Relaxed structures from a DFT study of these cases:
- MoO2Cl2 adsorbed on a full inhibitor layer of 2,2,6,6-tetramethyl-3,5-heptanedione (enol) (bound by Hthd → C11H19O2* + ½ H2; 1.7 per nm²) on bare TiN(100)
- the reaction MoO2Cl2 → MoO2Cl* + Cl* at a full inhibitor layer of 2,2,6,6-tetramethyl-3,5-heptanedione (enol) (bound by Hthd → C11H19O2* + ½ H2; 1.7 per nm²) on bare TiN(100)
- the reaction MoO2Cl2 → MoO2Cl2* (between the inhibitors) at a full inhibitor layer of 2,2,6,6-tetramethyl-3,5-heptanedione (enol) (bound by Hthd → C11H19O2* + ½ H2; 1.7 per nm²) on bare TiN(100)
- MoO2Cl2 adsorbed on a full inhibitor layer of 2,2,6,6-tetramethyl-3,5-heptanedione (enol) (bound by Hthd → C11H19O2* + ½ H2; 1.7 per nm²), less one molecule per cell, on bare TiN(100)

They can include metastable forms and reference structures, such as a clean host or a free molecule. Learned potentials proposed many of the starting structures, and made any amorphous part.

A slab (C22Cl2H38MoN80O6Ti80), relaxed in r2SCAN+rVV10 with the first 80 atoms held:
229
Lattice="13.3585 0 0 0 13.3585 0 0 0 25" pbc="T T F"
N 0 0 6
N 6.679 0 6
Ti 4.676 0.668 6
Ti 11.355 0.668 6
N 2.672 1.336 6
N 9.351 1.336 6
Ti 0.668 2.004 6
Ti 7.347 2.004 6
N 5.343 2.672 6
N 12.023 2.672 6
Ti 3.34 3.34 6
Ti 10.019 3.34 6
N 1.336 4.008 6
N 8.015 4.008 6
Ti 6.011 4.676 6
Ti 12.691 4.676 6
N 4.008 5.343 6
N 10.687 5.343 6
Ti 2.004 6.011 6
Ti 8.683 6.011 6
N 0 6.679 6
N 6.679 6.679 6
Ti 4.676 7.347 6
Ti 11.355 7.347 6
N 2.672 8.015 6
N 9.351 8.015 6
Ti 0.668 8.683 6
Ti 7.347 8.683 6
N 5.343 9.351 6
N 12.023 9.351 6
Ti 3.34 10.019 6
Ti 10.019 10.019 6
N 1.336 10.687 6
N 8.015 10.687 6
Ti 6.011 11.355 6
Ti 12.691 11.355 6
N 4.008 12.023 6
N 10.687 12.023 6
Ti 2.004 12.691 6
Ti 8.683 12.691 6
Ti 0 0 8.112
Ti 6.679 0 8.112
N 4.676 0.668 8.112
N 11.355 0.668 8.112
Ti 2.672 1.336 8.112
Ti 9.351 1.336 8.112
N 0.668 2.004 8.112
N 7.347 2.004 8.112
Ti 5.343 2.672 8.112
Ti 12.023 2.672 8.112
N 3.34 3.34 8.112
N 10.019 3.34 8.112
Ti 1.336 4.008 8.112
Ti 8.015 4.008 8.112
N 6.011 4.676 8.112
N 12.691 4.676 8.112
Ti 4.008 5.343 8.112
Ti 10.687 5.343 8.112
N 2.004 6.011 8.112
N 8.683 6.011 8.112
Ti 0 6.679 8.112
Ti 6.679 6.679 8.112
N 4.676 7.347 8.112
N 11.355 7.347 8.112
Ti 2.672 8.015 8.112
Ti 9.351 8.015 8.112
N 0.668 8.683 8.112
N 7.347 8.683 8.112
Ti 5.343 9.351 8.112
Ti 12.023 9.351 8.112
N 3.34 10.019 8.112
N 10.019 10.019 8.112
Ti 1.336 10.687 8.112
Ti 8.015 10.687 8.112
N 6.011 11.355 8.112
N 12.691 11.355 8.112
Ti 4.008 12.023 8.112
Ti 10.687 12.023 8.112
N 2.004 12.691 8.112
N 8.683 12.691 8.112
N 6.685 0.009 10.235
Ti 4.683 0.668 10.212
Ti 11.387 0.68 10.226
N 2.668 1.344 10.239
N 9.352 1.337 10.245
Ti 0.64 1.998 10.223
Ti 7.329 2.042 10.232
Ti 10.038 3.329 10.228
Ti 3.369 3.361 10.219
N 1.338 4.004 10.245
Ti 12.691 4.675 10.245
N 3.998 5.345 10.248
N 10.684 5.347 10.249
Ti 1.998 6.018 10.222
Ti 8.653 5.99 10.22
Ti 4.696 7.307 10.201
Ti 11.379 7.354 10.227
N 2.671 8.016 10.242
N 9.354 8.007 10.24
Ti 0.632 8.674 10.222
Ti 7.337 8.668 10.214
N 5.34 9.345 10.238
Ti 3.338 10.016 10.225
Ti 10.041 10.014 10.21
N 1.333 10.681 10.236
N 8.021 10.682 10.236
Ti 12.69 11.349 10.231
Ti 6.014 11.359 10.213
N 4.002 12.023 10.23
N 10.689 12.029 10.238
Ti 1.981 12.695 10.211
Ti 8.684 12.697 10.221
N 5.341 2.673 10.267
N 12.025 2.676 10.276
N 8.02 4.006 10.27
Ti 6.007 4.687 10.34
N 0.001 6.673 10.271
N 6.684 6.682 10.255
N 12.021 9.352 10.261
N 0 13.354 10.258
Ti 2.66 1.322 12.216
Ti 9.349 1.328 12.231
Ti 1.322 4.013 12.232
Ti 10.715 5.336 12.235
Ti 2.672 8.026 12.223
Ti 9.345 8.025 12.22
Ti 5.348 9.363 12.224
Ti 1.335 10.689 12.232
Ti 8.012 10.701 12.22
Ti 4.013 12.012 12.214
Ti 10.687 12.02 12.228
Ti 6.688 13.344 12.226
N 4.668 0.641 12.337
N 11.338 0.651 12.333
N 0.69 2.008 12.325
N 7.358 1.98 12.348
N 3.317 3.325 12.319
N 10.032 3.332 12.325
N 6.006 4.637 12.326
N 1.998 6.015 12.316
N 8.704 6.026 12.324
N 11.334 7.335 12.32
N 4.656 7.386 12.29
N 0.687 8.701 12.32
N 7.359 8.72 12.341
N 9.997 10.028 12.327
N 12.688 11.351 12.332
N 2.029 12.683 12.323
Ti 5.316 2.596 12.396
Ti 8.045 4.011 12.413
N 12.692 4.673 12.368
Ti 13.357 6.703 12.446
Ti 12.015 9.35 12.418
N 3.341 10.018 12.382
N 6.013 11.354 12.386
N 8.685 12.689 12.388
Ti 0.001 13.346 12.401
Ti 12.035 2.639 12.468
Ti 3.984 5.353 12.506
Ti 6.694 6.703 12.516
Mo 5.922 5.018 14.325
O 0.099 13.352 14.349
O 4.091 5.394 14.4
O 0.061 6.862 14.395
O 11.929 9.265 14.362
O 12.068 2.51 14.452
O 6.606 6.731 14.451
H 1.789 11.475 14.536
H 9.278 9.262 14.747
H 1.686 5.055 14.841
H 10.679 11.325 14.83
Cl 5.222 2.588 14.865
Cl 8.132 4.069 14.879
H 3.031 0.184 14.951
H 2.716 7.366 15.015
H 10.787 4.46 15.08
C 0.407 0.303 15.54
C 0.133 7.156 15.629
C 11.812 8.996 15.599
H 0.482 10.896 15.591
C 1.461 11.38 15.575
C 12.309 2.334 15.688
H 9.708 2.097 15.796
C 9.378 9.118 15.827
C 1.502 5.065 15.916
C 10.723 11.23 15.918
C 2.809 0.079 16.018
H 9.337 8.047 16.042
H 0.645 4.428 16.136
C 11.135 4.517 16.111
H 12.024 5.146 16.138
C 2.508 7.367 16.088
H 2.178 10.736 16.089
C 13.216 1.396 16.208
C 1.442 12.764 16.231
C 12.627 8.07 16.254
H 8.522 9.596 16.31
C 10.693 9.751 16.322
H 11.634 11.729 16.26
H 9.864 11.755 16.343
H 2.387 4.64 16.392
C 1.274 6.499 16.406
H 2.353 8.392 16.43
H 2.844 1.074 16.464
H 3.603 12.83 16.463
H 3.394 6.955 16.576
C 11.433 3.124 16.667
H 10.355 5.002 16.702
C 10.149 2.277 16.777
H 10.375 1.314 17.241
H 0.08 1.482 17.258
H 12.605 8.066 17.331
H 9.405 2.796 17.386
C 1.18 12.602 17.731
C 10.767 9.637 17.843
C 1.052 6.497 17.919
H 0.175 12.217 17.919
H 13.033 3.702 18.043
C 12.033 3.266 18.068
H 1.898 11.894 18.15
H 0.114 6.007 18.188
H 10.66 8.603 18.176
H 11.711 10.03 18.229
H 1.296 0.183 18.273
H 1.045 7.507 18.332
H 9.955 10.214 18.29
H 1.868 5.952 18.399
H 12.085 2.31 18.593
H 11.393 3.925 18.66
